DFT results

Formula; Symmetry; Case; Theory; Remark; Workfunction [eV]
Sr-Pt-In compound SrPtIn2; Cmcm, no. 63; (001)-oriented surface, 8.0 Å thin film; DFT (PBEsol); -; 3.5
NbSnS4; C2/m; sheet, 1 layer; DFT (PBE); doubtful; 5.6